First-principles data

When the (010) facet of CuP₄ [P2₁/c] (thickness t = 7.3 Å) is calculated with WC (remark: doubtful: it includes the strain energy of another functional's geometry), the surface formation energy is 0.77 J/m².